DFT results

Nb$_3$Si (space group No. 63); r²SCAN; magnetic moment 0.0 μB per atom
LiO$_2$ (space group No. 139); r²SCAN+rVV10; formation energy -0.9 eV per atom